Task: estimate the GGA-PBEsol result for SrWO3 [Imma].
Answer: volume per atom 12.5 A^3/atom

Q: What does r2SCAN+rVV10 give for BaAsF [C2/m]?
A: The volume per atom is 24.3 A^3/atom.

Task: estimate the GGA-PBEsol result for RhPtCoAl3 [P4mm].
Answer: volume per atom 13.0 A^3/atom

Task: estimate the rev-vdW-DF2 result for TaSn2S3Se3 [Cm].
Answer: volume per atom 23.9 A^3/atom

Q: What does MACE-MPA-0 (machine-learned potential) give for In3Al2B3P8 [P222]?
A: The volume per atom is 18.9 A^3/atom.

Task: estimate the GGA-PBEsol result for Hf4NbMoC5N [P1].
Answer: volume per atom 11.5 A^3/atom

Task: estimate the r2SCAN+D3(BJ) result for IrPd2Zn5 [I4/mmm].
Answer: volume per atom 13.6 A^3/atom

Q: What does GGA-PBEsol give for BaCu2Sb2Se6 [P-1]?
A: The volume per atom is 30.4 A^3/atom.

Task: estimate the optB88-vdW result for Hf2TiSiGe [Pmc21].
Answer: volume per atom 17.8 A^3/atom

Q: What does PET-OMat-S (machine-learned potential) give for Rb2AgCoCl6 [P-3m1]?
A: The volume per atom is 29.2 A^3/atom.

Task: estimate the r²SCAN result for HfSe2 (hafnium diselenide) [Pca2_1].
Answer: volume per atom 22.8 A^3/atom

Task: estimate the GGA-PBEsol result for NaBa2O6I [Fm-3m].
Answer: volume per atom 14.7 A^3/atom